Calculated properties

compound	system	theory	remark	core-level Hf 4f7/2 binding-energy shift (relative to the substrate's own line) [eV]
fluorinated monoclinic HfO2(-111), with 18.3 F per nm²	surface Hf atom (bonded to 4 F and 4 O; 2.3 Å below the adsorbate-free surface's top heavy atom) beside intact adsorbed MoO2Cl2, coverage 0.76 per nm²	PBEsol ΔSCF on r²SCAN+rVV10 geometries	its lab check passed, but had no case like this; the surface is metastable, as it has a lower form; a bond of the surface opens; less sure for a transition metal in a compound	1.03